When heavily antimony-doped 4H-SiC (P6_3mc) with 1.56% silicon-site substitution (7.6×10²⁰ cm⁻³) (periodic neutral impurity centers of 3m symmetry, hexagonal site with a first shell of 4 C, pristine r2SCAN lattice vectors, non-SOC calculation) is calculated with HSE06 on r2SCAN geometries (remark: this method missed its lab check; another form is close in energy, and other methods may prefer it), the optical effective mass (undoped host with as many electrons in rigid bands) is 0.412 m_e and the unscreened plasma energy (undoped host with as many electrons in rigid bands) is 1.59 eV.

We ran transition-state theory with Eckart tunneling on ωB97M-V//ωB97X-D3(BJ) on the gas-phase protolysis CoCp2 + N2H4 → Co(NH2NH)Cp + CpH (remark: this method missed its lab check on rates) and found that its log10 of the rate constant in cm³ molecule⁻¹ s⁻¹ (100 °C, high-pressure limit) is -31.7, its log10 of the rate constant in cm³ molecule⁻¹ s⁻¹ (200 °C, high-pressure limit) is -27.9, its log10 of the rate constant in cm³ molecule⁻¹ s⁻¹ (300 °C, high-pressure limit) is -25.5 and its log10 of the rate constant in cm³ molecule⁻¹ s⁻¹ (400 °C, high-pressure limit) is -23.7.

We ran rev-vdW-DF2 on In2I6 sublimation (molecular crystal, space group P21/c, Z = 2 in the primitive cell, hypothetical structure based on the Ga analogue) (remark: this method missed its lab check on differences between like compounds; the real compound may be bridged, and far less volatile) and found that its change in zero-point energy on sublimation is -1.4 kJ/mol.

We ran B3LYP-D4/C-PCM on the first saddle point on the reaction path for Si–O bond rupture by HF in water-solvated Si(OH)3-OSiH3 (cluster model for SiO2) (no further explicit waters, etchant at 1 mol/L, associative path; at this point: Si-F forms and H transfer) and found that its Si-O distance (bond to the leaving group) is 1.624 Å, its magnitude of the imaginary frequency is 320 cm-1, its Si-F distance (forming bond) is 2.247 Å and its angle between the forming bond and the bond to the leaving group is 167 degrees.

We ran r2SCAN+rVV10 on AlMe3 adsorbed on 4H-SiC(0001), with one H on each top Si atom (non-dissociative adsorption, θ = 1.02 nm⁻²) (remark: not checked against measurements; counts from the monomer, though the vapour can be largely dimers) and found that its adsorption energy (negative if bound) is -0.37 eV.

When the aqueous cleavage of the Si-Si bond of SiF-Si under the dimer of a nine-atom cage cut from Si(100) and capped with H (a cluster model of silicon) by water (in neat water with 3 additional explicit waters, direct route without adduct formation) is calculated with PBE0-D3(BJ)/SMD//B3LYP-D4 (remark: this method missed its lab check; a structure keeps a stray imaginary mode; the vibrations don't confirm a saddle; a lower path may exist), the Gibbs energy barrier at 25 °C (largest rise from the reactants or any minimum reached first) is 98.4 kJ/mol and the log10 of the Eyring rate per bond in s⁻¹ (25 °C, in pure water) is -4.4.

We ran scalar-relativistic r2SCAN on an isolated pair of neutral Ar and Kr atoms (lowest electronic state found) and found that its highest occupied orbital energy (1.1 Å apart) is -2.36 eV, its highest occupied orbital energy (1.2 Å apart) is -2.76 eV, its highest occupied orbital energy (1.3 Å apart) is -2.72 eV, its highest occupied orbital energy (1.4 Å apart) is -2.52 eV, its highest occupied orbital energy (1.5 Å apart) is -2.14 eV and its highest occupied orbital energy (1.6 Å apart) is -2.45 eV.

When the dissociation of adsorbed SiI2 into adsorbed SiI and I on Cu(111) is calculated with RPBE//rev-vdW-DF2 (remark: no saddle was found on the path), the energy of the proposed path's top above the adsorbed reactant is 0.00 eV and the energy of the proposed path's top relative to the gas-phase reactant is -1.32 eV.

We ran transition-state theory on optB88-vdW//r2SCAN+rVV10 on the reaction O-H* + Hf(NMe2)4 → O-Hf(NMe2)3* + HNMe2 (Hf(NMe2)4 = tetrakis(dimethylamido)hafnium) at a full inhibitor layer of bis(dimethylamino)dimethylsilane (bound by SiMe2(NMe2)2 + H* → SiC4H12N* + C2H7N; 2.0 per nm²), less one molecule per cell, on amorphous TiO2 with 4.1 OH per nm² (1.46 nm² cell, gas at 10 Pa) (remark: not checked against measurements; an unconfirmed saddle; one patch of a glass that a learned potential made; with estimated vibrations) and found that its Arrhenius activation energy of the reaction from the adsorbed state (250 °C) is 0.74 eV, its log10 of the rate constant of the reaction from the adsorbed state in s⁻¹ (250 °C) is 5.9, its log10 of the reverse rate constant in s⁻¹ (250 °C) is 6.1 and its log10 of the reaction probability per collision (250 °C) is 0.0.

When the 12 O atoms (those within 4 Å of the defect) at interstitial H (charge -1; as H on metal; nearest metals In at 1.8 Å, In at 1.8 Å, In at 3.2 Å, In at 3.3 Å and In at 3.5 Å) in In-Ga-Zn oxide (amorphous, 10:1:1 metal atomic ratio) is calculated with r2SCAN (remark: not checked against measurements; a learned potential made the glass; usually not the lowest form at this charge; includes a lasting rearrangement of the glass; without the cell's charged background, about 0.2 eV higher per unit of positive charge), the mean initial-state O 1s binding-energy shift (relative to the same atoms without the defect) is -0.25 eV.

When gaseous Mo(CO)3(PH3) (name: tricarbonyl(phosphine)molybdenum) is calculated with ωB97X-D3(BJ), the zero-point energy is 1.450 eV.

When the dissociation of adsorbed (CH3)3CN into adsorbed CH3C(CH2)(CH3)N and H on Cl-precovered Mo(110) (7.1 Cl atoms per nm²) (1.12 nm² surface supercell) is calculated with harmonic transition-state theory on optB88-vdW//rev-vdW-DF2 (remark: the same calculation in rev-vdW-DF2 missed its lab check on clean surfaces' barriers; the layer rearranges into a higher form than its reference, and a lower one may exist), the log10 of the forward rate constant in s⁻¹ (200 °C) is 2.5, the log10 of the forward rate constant in s⁻¹ (300 °C) is 4.3, the log10 of the forward rate constant in s⁻¹ (400 °C) is 5.5 and the log10 of the backward rate constant in s⁻¹ (300 °C, per site at unit coverages) is 9.2.

When As on C's site in C in Fd-3m (in its lowest form at each charge) is calculated with DD-r2SCAN, the isotropic principal value of the elastic dipole (positive if it expands the crystal) (charge +1, Fermi level at the valence band top) is 32.0 eV.

We ran HSE06 ΔSCF on a Si atom (bonded to 1 H at 1.57 Å and 3 Si at 2.39 to 2.44 Å; bonded to the added H; 1.5 Å into the Si from the interface) at interstitial H (charge -1; 0.7 Å into the Si from the interface) in a stack of Si4O5N2/Si(001) interface (remark: atoms' shifts narrowly missed their lab check; one small model of the interface; the frozen core made Si's shifts 12% too large in test molecules) and found that its core-level Si 2p binding-energy shift (relative to the mean line inside the Si without the defect) is -0.27 eV.

When tetragonal YC2 in I4/mmm (r2SCAN structure) is calculated with PBEsol + Boltzmann transport with a constant mean free path (remark: not checked against measurements), the transverse orbital magnetoresistance Δρ/ρ (averaged over three axes, with field times mean free path at 100 T nm) is 0.90 %, the transverse orbital magnetoresistance Δρ/ρ (averaged over three axes, with field times mean free path at 1000 T nm) is 14 %, the longitudinal orbital magnetoresistance Δρ/ρ (averaged over three axes, with field times mean free path at 100 T nm) is 0.17 % and the longitudinal orbital magnetoresistance Δρ/ρ (averaged over three axes, with field times mean free path at 1000 T nm) is 3.4 %.

When hafnium lead carbide MAX phase (no grain boundaries, completely diffuse surface scattering, orientation average) is calculated with r2SCAN + a Boltzmann size-effect model (remark: not checked against measurements; its bulk resistivity comes from a calculation that missed its lab check), the thin-film resistivity at 295 K (5 nm thick) is 46.8 μΩ cm, the thin-film resistivity at 295 K (10 nm thick) is 36.3 μΩ cm, the thin-film resistivity at 295 K (20 nm thick) is 30.8 μΩ cm and the thin-film resistivity at 295 K (50 nm thick) is 27.6 μΩ cm.